Mn2Co8Al3In3 [Pm] by HISS (remark: doubtful: it includes the strain energy of another functional's geometry) -> energy of mixing ΔE_mix (reference states: MnCo4In3 and MnCo4Al3, both in space group R-3m) 35.01 meV atom⁻¹